r²SCAN predicts that strontium palladium zinc silicide (Sr₂Pd₆ZnSi) [C2/m] has an interband ε2 (0.5 eV) of 54, an interband ε2 (0.75 eV) of 23, an interband ε2 (1 eV) of 19, an interband ε2 (1.25 eV) of 17, an interband ε2 (1.5 eV) of 17 and an interband ε2 (2 eV) of 19.
r²SCAN gives Ti4ZnAl5 [P4/m] a mean interband ε2 from 800 to 2500 nm of 38.
r²SCAN predicts that strontium nickel zinc arsenide (Sr₂Ni₃ZnAs₄) [P4̄m2] has a plasma frequency of 3.53 eV, a rms Fermi velocity of 4.93 ×10⁵ m/s, a resistivity times mean free path of 20.3 ×10⁻¹⁶ Ω m², a lowest plasma frequency of 2.35 eV, a highest plasma frequency of 3.99 eV and a resistivity times mean free path along best axis of 16.0 ×10⁻¹⁶ Ω m².
r²SCAN predicts that yttrium iron nickel phosphide (YFeNiP₂) [I4̄m2] has a mean Bader charge (Y) of 1.72 e, a mean Bader charge (Fe) of 0.19 e, a mean Bader charge (Ni) of -0.08 e and a mean Bader charge (P) of -0.91 e.
In the lab, YCu3Te3 (trigonal, P-3) shows a band gap of 0.72 eV (thermal gap from conductivity). HSE gives YCu3Te3 [Pnnm] a computed least direct gap of 0.97 eV, a computed band gap with spin-orbit coupling of 0.70 eV and a computed least direct gap with spin-orbit coupling of 0.70 eV.
r²SCAN predicts that Hf2ZrC3 [Pnma] has a reflectance (450 nm) of 39 %, a reflectance (550 nm) of 43 %, a reflectance (633 nm) of 46 % and a reflectance (650 nm) of 46 %.
r²SCAN predicts that Na3Tl2CaO6 [C2/m] has a volume of 13.5 Å³/atom.
r²SCAN+rVV10 predicts that Al(NH₃)₂I₃ [C2/m] has a formation energy of -0.62 eV/atom.
r²SCAN+rVV10 shifted to the HSE06 gap gives C₁₆H₁₈N₂ [P1̄] a computed onset above band gap of 0.10 eV, an onset of direct absorption at 10 per μm of 2.80 eV, a direct absorption at 589 nm of 0.00 per μm and an efficiency of an ideal solar cell 0.5 μm thick by direct absorption of 6.7 %.
r²SCAN predicts that NaLi3BaB6O12 [R-3] has an elastic constant (C15) of -2.4 GPa.
r²SCAN shifted to the HSE06 gap gives radium osmium fluoride (RaOsF₆) [R3̄m] a refractive index at 589 nm (across c) of 1.67 and a refractive index at 589 nm (along c) of 1.69.
r²SCAN gives La₂CoCu₂ intermetallic [C2/m] a shear modulus of 15.8 GPa, a Young's modulus of 43.2 GPa, a Poisson ratio of 0.37, a density of 6.94 g/cm³, a hydrostatic bulk modulus of 55.2 GPa and a universal anisotropy index of 0.79.
r²SCAN predicts that potassium lithium chromium hydride (KLi₂CrH₆) [Pnnm] has a distance to the next valence band of its spin of 0.07 eV.
r²SCAN gives BaNi2Cu [R3m] a nearest neighbours (Ni–Ni) of 2.39 Å, a nearest neighbours (Ni–Cu) of 2.41 Å and a nearest neighbours (Ba–Ni) of 2.93 Å.
r²SCAN gives yttrium iridium copper germanide (Y₂IrCu₃Ge₄) [P4̄m2] a formation energy of -0.55 eV/atom.
r²SCAN predicts that Y₄Rh₃ intermetallic [R3̄m] has a nearest neighbours (Y–Rh) of 2.93 Å.
r²SCAN gives barium calcium tin oxide (Ba₄CaSn₃O₁₂) [Im3̄m] a nearest neighbours (Sn–O) of 1.98 Å, a nearest neighbours (Ca–O) of 2.24 Å and a nearest neighbours (Ba–O) of 2.98 Å.
r²SCAN+U gives copper rhodium fluoride (Cu₃RhF₈) [P1] a volume of 13.3 Å³/atom.
r²SCAN predicts that CaMgPd₂ intermetallic [P4/mmm] has a width of hyperbolic range of 0.00 eV and a mean interband ε2 from 800 to 2500 nm of 23.
r²SCAN+U gives Cu₂TiV₃(PO₄)₆ [P1] a formation energy of -2.39 eV/atom.
r²SCAN predicts that Ti₆PtZn₅ intermetallic [Cmmm] has a largest spin moment within a sphere of 0.72 μB and a best other order less best altermagnet of -57 meV per magnetic atom.
r²SCAN gives Sc2NiPdGa4 [Amm2] an interband ε2 (0.5 eV) of 40, an interband ε2 (0.75 eV) of 25, an interband ε2 (1 eV) of 25, an interband ε2 (1.25 eV) of 28, an interband ε2 (1.5 eV) of 26 and an interband ε2 (2 eV) of 19.
r²SCAN predicts that TiTa4Nb3 [Pmmm] has a computed band gap of 0.00 eV.
r²SCAN gives Au₃GaSn intermetallic [P2₁/m] a mean Bader charge (Au) of -0.49 e, a mean Bader charge (Ga) of 0.70 e and a mean Bader charge (Sn) of 0.77 e.
r²SCAN predicts that Ti₂Ta₄V intermetallic [P1̄] has a states at the Fermi level of 1.15 per eV per atom.
r²SCAN+rVV10 predicts that Rb4AuI2Br [P2/m] has an energy above hull of 35 meV/atom, a cohesive energy of 2.82 eV/atom, a density of 4.09 g/cm³ and a formation energy with spin-orbit coupling of -1.357 eV/atom.
r²SCAN+rVV10 gives rubidium actinium uranium telluride (Rb₃AcU₂Te₆) [C2/m] an electron density of states mass of 0.71 m_e, an effective density of conduction states at 300 K of 1.5e+19 per cm³, a distance to the next conduction band of its spin of 0.19 eV, a distance to the conduction bottom of the other spin of 0.29 eV, a hole mass of 9.3 m_e and a hole density of states mass of 10 m_e.
r²SCAN predicts that Pd₃Cu₂Au₄ intermetallic [C2/m] has a colour CIELAB (L*) of 81, a colour CIELAB (a*) of 1, a colour CIELAB (b*) of 5 and a colour CIELAB (C*) of 5.
r²SCAN+rVV10 gives PbAcO₂I [P2₁/m] an electron density of states mass of 0.58 m_e, an effective density of conduction states at 300 K of 1.1e+19 per cm³, a distance to the next conduction band of 0.66 eV, a hole mass of 2.6 m_e, a hole density of states mass of 3.4 m_e and an effective density of valence states at 300 K of 1.6e+20 per cm³.
r²SCAN predicts that LaIr2Ga2 [P4/nmm] has a volume of 18.9 Å³/atom.
r²SCAN gives strontium palladium gold arsenide (Sr₂Pd₄AuAs₃) [P4̄m2] a plasma frequency of 4.16 eV, a rms Fermi velocity of 5.50 ×10⁵ m/s, a resistivity times mean free path of 16.2 ×10⁻¹⁶ Ω m², a lowest plasma frequency of 3.00 eV, a highest plasma frequency of 4.64 eV and a resistivity times mean free path along best axis of 13.1 ×10⁻¹⁶ Ω m².
r²SCAN gives ordered Ba₀.₅Ca₀.₅Au₂In [R3̄m] an electrons per atom (filled shells, In 5p) of 2.6 and a band centre from the Fermi level (filled shells, In 5p) of -2.96 eV.